Calculated properties

Crystal  Symmetry  Case  Theory  Result
MgZn3O4  Cmcm  (110) surface, 11.0 Å film  DFT-PBEsol  surface energy σ 0.83 J/m^2
TaPO5  P4/nmm  neutral O interstitial, 28-atom cell  DFT-HSE06  calculated largest energy gap near the Fermi level 4.269 eV; calculated energy gap between occupied and unoccupied states 4.269 eV